bare cubic TaN(100), distorted, C atom (bonded to 2 H, O and C; one of 4 alike) of intact adsorbed Si(OEt)4, coverage 0.65 per nm²
functional: r2SCAN+rVV10
remark: the thin slab distorts; the surface is metastable, as it has a lower form
min. C-H bond distance: 1.09 Å
longest C–H bond length: 1.10 Å
internuclear distance of the carbon-oxygen bond: 1.43 Å
bond distance R(C–C): 1.51 Å
height relative to the topmost heavy atom of the surface before adsorption: 2.5 Å

cubic GaSb, Y_Ga defect, neutral, off-site Y, vacancy–interstitial-like, defect concentration 1×10²⁰ cm⁻³
functional: r2SCAN + T-matrix and Boltzmann transport
remark: this method missed its lab check
average inverse relaxation time for phonon-defect scattering at 0.5 THz (force-constant change ΔK only): 0.37 ns⁻¹
average inverse relaxation time for phonon-defect scattering at 1 THz (force-constant change ΔK only): 21 ns⁻¹
average inverse relaxation time for phonon-defect scattering at 1.5 THz (force-constant change ΔK only): 94 ns⁻¹
average inverse relaxation time for phonon-defect scattering at 2 THz (force-constant change ΔK only): 110 ns⁻¹
average inverse relaxation time for phonon-defect scattering at 3 THz (force-constant change ΔK only): 84 ns⁻¹

amorphous form of In2O3, In atom (neighbours O at 2.09, 2.11, 2.17, 2.25, 2.30 and 2.37 Å; nearest metal In at 3.21 Å), quenched structure 5, no defects
functional: HSE06 ΔSCF on r2SCAN geometries
remark: not checked against measurements; a learned potential made the glass
ΔE_B(In 3d) with respect to the pristine-film In average: -0.13 eV

α-cristobalite SiO2(101) with 4.9 single silanols per nm², N atom (in a molecule with no bond to the surface; bonded to 2 C and Mo; accepting an H bond from O; one of 2 alike) of intact adsorbed Mo(NtBu)2(NMe2)2, coverage 0.61 per nm²
functional: r2SCAN on r2SCAN+rVV10 geometries
ground-state q_Bader(N): -1.21 e
Bader atomic charge q(N) in the core-hole final state, hole charge counted: -1.16 e
screening electrons gained by the adsorbate with the core hole (Bader count, which overstates charge transfer): 0.07
CLS_max − CLS_min for N 1s over like atoms (initial state): 0.15 eV

an intermediate of the gas-phase addition Nb((CH3)3CN)(N(CH3)2)3 + BH3 → NbH(BH2NC(CH3)3)(N(CH3)2)3, singlet, with both the old and the new bonds
functional: ωB97X-D3(BJ)
S_rel (298 K, 1 bar, separated reactants as zero): -162.4 J/(mol K)
internuclear distance R(Nb–B) of the additional bond between the two reactant fragments: 2.55 Å
Mayer bond order for the additional inter-reactant Nb-B bond: 0.18
sum of Hirshfeld charges on the atoms of the first reactant: 0.35 e

the aqueous cleavage of the Si-N bond of SiF3-N(SiH3)2 (a cluster model of silicon nitride) by HF2⁻, 4 further explicit waters, etchant at 1 mol/L, associative path
functional: PBE0-D3(BJ)/SMD//B3LYP-D4
remark: this method missed its lab check
Gibbs free energy of the third intermediate (adduct) relative to the separated reactants at 25 °C: -49.7 kJ mol⁻¹
free energy of the Si–N bond-breaking transition state TS4 relative to the isolated reactants at 25 °C: -46.5 kJ mol⁻¹
Gibbs free energy change from the separated reactants to the product complex at 25 °C: -64.5 kJ mol⁻¹

O_i near the a-ZrO2/a-Al2O3 interface, interface 2, 4.4 Å into a-ZrO2, charge +2: bonded to 2 O + 1 Zr, charge -2: bonded to 3 Zr
functional: hybrid DFT (HSE06)
remark: one site in one model; shallow levels aren't counted; includes a wider rearrangement of the stack; the defect moves or rebonds away from this site; its depth differs with its charge
lowest-formation-energy charge state with the Fermi level at the valence band edge of amorphous ZrO2: 2 e
stable defect charge for the Fermi level at the bottom of the conduction band of amorphous ZrO2: -2 e

dissociation of adsorbed SiH3CH3 into adsorbed SiH2CH3 and adsorbed H on the Si-terminated (011) surface of PtSi (b < a < c setting) precovered with 15.8 Si per nm², simulation cell of 1.58 nm² in the surface plane
functional: RPBE//rev-vdW-DF2
remark: the surface itself rearranges; the search may have missed a lower arrangement of the layer
E_TS − E(gas-phase reactant): 1.04 eV

beta-Ga2O3 in C2/m, Zr on Ga's site next to a vacancy of Ga, on the Ga site with 4 O neighbours at a mean 1.84 Å and the Ga site with 6 O neighbours at a mean 2.00 Å, net spin 1 μB at charge -1 and 0 μB at charge -2, in a metastable form at charge -1 and -2
functional: hybrid DFT (HSE06)
remark: one charge is never the lowest (negative U); the host also self-traps holes; such values missed their lab check
PL FWHM (0 K, hole capture, initial charge -2): 0.54 eV

hydroxylated monoclinic HfO2(-111), with 2.3 terminal OH and 2.3 bridging OH per nm², band of the symmetric Ru-C stretch of CH bonded to two C and Ru (one mode per cell) at the reacting site after the step O-H* + RuCp2 → O-Ru(C5H5)* + CpH, 1.3 nm² cell
functional: r2SCAN+rVV10
remark: not checked against measurements; the product may have lower forms
IR band intensity per simulation cell (electric field along the surface normal): 6.0 km/mol

amorphous indium gallium zinc oxide with an atomic ratio of In:Ga:Zn = 10:1:1, O atom (bonded to 3 In; 2.91 Å from the defect) at interstitial H (charge +1; as a hydroxyl; nearest metals In at 2.8 Å, Zn at 2.8 Å, In at 2.9 Å, Ga at 3.4 Å and In at 3.7 Å)
functional: HSE06 on r2SCAN geometries
remark: such values missed their lab check; a learned potential made the glass; includes a lasting rearrangement of the glass
¹⁷O C_Q: 5.92 MHz

aqueous-phase ligand substitution step [Hf(OH)6]²⁻ + C6H6O ⇄ [Hf(C6H5O)(OH)5]²⁻ + H2O, ligand, in any protonation state: phenolate
functional: PBE0-D3(BJ)/SMD//B3LYP-D4 with no outer waters
remark: not checked against measurements, and ωB97M-V/SMD's mean absolute error on binding constants is 9.3 log units
log K_eq at 25 °C: 3.1

amorphous indium gallium zinc oxide with an atomic ratio of In:Ga:Zn = 5:1:6, In atom (bonded to 6 O; 3.77 Å from the defect) at interstitial H (charge -1; as H on metal; nearest metals In at 1.8 Å, In at 1.9 Å, In at 2.8 Å, Ga at 3.1 Å and In at 3.5 Å)
functional: HSE06 on r2SCAN geometries
remark: such values missed their lab check, which had only other elements; a learned potential made the glass; usually not the lowest form at this charge; includes a lasting rearrangement of the glass
¹¹⁵In quadrupole coupling C_Q (eQV_zz/h): -198 MHz

reaction chd* → cyclo[CH2CHCHCHCHCH]* + H* on Rh(111) precovered with 1.3 hfac per nm², 1.57 nm² cell, chd: 1,3-cyclohexadiene, hfac: hexafluoroacetylacetonate
functional: harmonic transition-state theory on RPBE//rev-vdW-DF2
remark: any barrier to entering the layer is left out; may be too fast, as any rise to the separated fragments isn't counted
log10 of the reactive sticking coefficient at 300 °C, neglecting site blocking by the layer: -0.8

Tm-doped polar orthorhombic Hf0.5Zr0.5O2 (Pca2₁) with Tm on 12.5% of cation sites and charge-compensating vacancies on 3.12% of O sites, σ = 0, Hf14Zr14Tm4O62 SQS (one configuration), homogeneous P reversal through P4_2/nmc
functional: r2SCAN+rVV10
remark: not checked against measurements; the reversed state isn't stable
ΔE‡ to reach the t phase: 19.6 meV per formula unit

amorphous indium gallium zinc oxide with an atomic ratio of In:Ga:Zn = 5:1:3, O atom (bonded to 3 In; 3.23 Å from the defect) at an O vacancy holding one H (charge +1; as H on metal; the missing O was bonded to 4 In; nearest metals In at 2.0 Å, In at 2.0 Å, In at 2.3 Å, In at 3.6 Å and In at 3.6 Å)
functional: DFT (r2SCAN)
remark: not checked against measurements; a learned potential made the glass; without the cell's charged background, about 0.2 eV higher per unit of positive charge; with the core hole its sign may differ
initial-state contribution to the O 1s binding energy shift from the average over O atoms in the defect-free film: -0.36 eV
O 1s binding energy shift without final-state effects, relative to the same atom in the absence of the defect: 0.03 eV

gaseous VO(OH), name: hydroxooxovanadium
functional: G0W0@ωB97X-D3(BJ)//ωB97X-D3(BJ)
remark: not checked against measurements
BE of occupied level 7 (levels counted from the highest, degeneracies grouped): 29.9 eV

gaseous AlCl2(OCH2CF3), name: dichloro(2,2,2-trifluoroethoxo)aluminium
functional: G0W0@ωB97X-D3(BJ)//ωB97X-D3(BJ)
BE of occupied level 1 (levels counted from the highest, degeneracies grouped): 11.6 eV

alpha-Al2O3 in #167, Re_Al defect, charge +1, spin 3/2, about C3 symmetry, nucleus: Al with 6 O at 1.82 to 2.01 Å, 2.87 Å from the atom with the most spin, mean of 3 alike
functional: r2SCAN on HSE06 geometries
aluminum-27 nuclear quadrupole coupling eQV_zz/h: -2.59 MHz
atomic spin population (Voronoi partitioning): 0.004 electrons

rupture of the Si–Si bond in SiH2F-SiH3 (a cluster representing silicon) by hydrolysis in aqueous medium with H3PO4 as promoter, plus 3 explicit H2O, etchant conc. 1 M, proceeding associatively
functional: r2SCAN-D4/SMD//B3LYP-D4
remark: this method missed its lab check; in ωB97M-V/SMD it lies below a neighboring minimum, so is no barrier from that side
Gibbs free energy change at 25 °C from the separated reactants to the third transition state (2 H transfers): 73.6 kJ mol⁻¹

HfO2/Si(001), O atom (bonded to 1 B at 1.33 Å and 1 Si at 1.66 Å with an angle of 145°; bonded to the added B; 0.3 Å into the Si from the interface) at a Si dangling bond (backed by two Si and one O) with B in place of the Si (charge 0; 1.1 Å into the Si from the interface) in a stack
functional: r2SCAN ΔSCF on HSE06 geometries
remark: atoms' shifts narrowly missed their lab check; one small model of the interface
XPS binding-energy shift of O 1s from the same atom's defect-free value: 0.46 eV

sphalerite-type CdTe, (Cl_Te + Ag_Cd) complex, charge 0, C3v symmetry, atom: the defect's Cl, with 3 Cd as neighbours
functional: PBEsol at r2SCAN's lattice
highest single-atom vibrational wavenumber in a 64-site cell with one k-point and all other atoms frozen: 129 cm⁻¹

H-decorated V_Ga near the Al2SiO5/GaN(0001) interface, 3.5 Å into the GaN from its (0001) gallium-face interface with Al2SiO5 (interface 1)
functional: HISS
remark: one site in one model; a metastable level in HSE06; a broken-symmetry spin state; the same calculation in HSE06 missed its lab check
+1/0 trap level above the GaN valence band edge: 1.24 eV

bare wurtzite ZnO(10-10), ordered monolayer of the thiol C2H6S (R-SH → RS* + H*, R = ethyl, H* on a surface anion), 3.98 molecules per nm², 2 per cell
functional: r2SCAN+rVV10 on rev-vdW-DF2 geometries
remark: this kind of calculation missed its lab check; such changes were mostly too negative
work function shift ΔΦ on coating (vacuum-level step, excluding band bending): -0.59 eV